DFT results

r²SCAN predicts that Cd₂Pb₃Sn₃S₈ (No. 25) has a volume of 24.4 Å³/atom.
PBEsol predicts that a neutral Pd-on-Si antisite in TiPd5Si (P4/mmm) (28-atom cell, from the pure elements) has a formation enthalpy of 3.37 eV.